Computed values

According to HSE06, vanadium incorporated on the titanium sublattice (site 2 of 2) in monoclinic Bi2Ti4O11 (C2/m, monoclinic) (1 out of 8) (remark: doubtful: it includes the strain energy of another functional's geometry) has a substitution energy of 1.9 eV.
According to HSE06, a Cu_In center in L12 Ag3In (1 out of 8) (remark: doubtful) has a substitution energy of 0.3 eV.
At the r2SCAN level, Fe substituting for Ni in NiGe (P4/nmm) (1 in 16) shows a substitution energy of 0.9 eV.
According to LDA, an As_P center (next to 2 Ga and 2 In) in orthorhombic In3Ga5P2Sb6 (Pmm2, orthorhombic) (1 out of 4) (remark: doubtful: it includes the strain energy of another functional's geometry) has a substitution energy of -0.1 eV.
According to optB86b-vdW, Rb substituting for Ba in Ba3W2O9 (R-3c) (1 in 6) (remark: doubtful: it includes the strain energy of another functional's geometry) has a substitution energy of 4.9 eV.
At the HSE06 level, a Ni_Cu center in orthorhombic BaCu2Al3 (Cmcm, orthorhombic) (1 out of 8) shows a substitution energy of -0.5 eV.
According to MS-B86bl, a Lu_Sc center (site 3 of 3) in rhombohedral Y2Sc3In2N7 (R3m, rhombohedral) (1 out of 9) (remark: doubtful: it includes the strain energy of another functional's geometry) has a substitution energy of 0.2 eV.
According to rVV10, Sc substituting for Mo in ZrMo2VS8 (Imm2) (1 in 4) has a substitution energy of -0.3 eV.
At the r2SCAN+rVV10+SOC level, a Bi_Te center (next to 2 Cd and 2 Zn) in tetragonal CdZn3Te4 (P-4m2, tetragonal) (1 out of 16) (remark: doubtful) shows a substitution energy of 1.8 eV.
At the MACE-MPA-0+D3(BJ) (machine-learned potential) level, Sn substituting for Bi in Cs2Sr2AsBi (P4mm) (1 in 4) shows a substitution energy of 1.0 eV.
According to HSE06, Au substituting for Pt (site 7 of 7) in Pt7NiSi8 (Pm) (1 in 14) has a substitution energy of 2.3 eV.
At the r2SCAN+D3(BJ) level, a Tl_Ga center in orthorhombic ZrAuGaSn (Pmmm, orthorhombic) (1 out of 8) shows a substitution energy of 0.9 eV.